First-principles data

GaZnMn<sub>2</sub> (No. 225), (110) facet, 4.1 Å thick by r2SCAN → average nearest-neighbor distance 2.654 Å, distance between the top and bottom atomic planes of the slab 2.574 Å, shortest interatomic distance 2.654 Å
NbTiSb (No. 107), (100) facet, 7.0 Å thick by r2SCAN → average nearest-neighbor distance 2.773 Å, distance between the top and bottom atomic planes of the slab 5.436 Å, shortest interatomic distance 2.730 Å
YSr<sub>2</sub>SbO<sub>6</sub> (No. 148), (11-20) facet, 5.9 Å thick by HSE06 → average nearest-neighbor distance 2.053 Å, distance between the top and bottom atomic planes of the slab 4.971 Å, shortest interatomic distance 1.895 Å
Ga<sub>2</sub>Zn<sub>2</sub>Pt<sub>2</sub>Mg (No. 166), (11-20) facet, 10.8 Å thick by r2SCAN → average nearest-neighbor distance 2.540 Å, distance between the top and bottom atomic planes of the slab 9.012 Å, shortest interatomic distance 2.431 Å
Sn<sub>2</sub>TeS<sub>6</sub> (No. 162), 2D sheet, 4 monolayers by HSE06+D3 → average nearest-neighbor distance 2.571 Å, thickness between the outermost atoms 21.36 Å, average interlayer spacing 6.140 Å
magnesium cyanamide (No. 194), (11-20) facet, 4.9 Å thick by HSE06 → average nearest-neighbor distance 1.428 Å, distance between the top and bottom atomic planes of the slab 3.341 Å, shortest interatomic distance 1.212 Å
Nb8Mn (I4/mmm), (100) surface, 14.5 Å film by r2SCAN → average nearest-neighbor distance 2.707 Å, distance between the top and bottom atomic planes of the slab 12.71 Å, shortest interatomic distance 2.549 Å
RhIrW<sub>2</sub> (No. 123), (110) facet, 5.8 Å thick by r2SCAN → average nearest-neighbor distance 2.684 Å, distance between the top and bottom atomic planes of the slab 3.757 Å, shortest interatomic distance 2.671 Å